The initial uptake of MoCl5 after the inhibitor acetic acid (100 Pa; a layer with a one-molecule gap in each cell wherever it stays) on Si(100)-(2×1), with one H on each dimer atom versus amorphous SiO2 with 4.1 OH per nm² (precursor at 10 Pa) was studied in transition-state theory on r2SCAN+rVV10 (no better than guessing on published processes) (remark: this method missed its lab check on sticking probabilities; first steps on ideal surfaces, not a film's selectivity; one patch of a glass that a learned potential made; the slab has a lower form; this approach missed its lab check on selectivity), where its log10 of the ratio of the uptake rate on H-terminated Si to that on SiO₂ at 250 °C equals 1.6.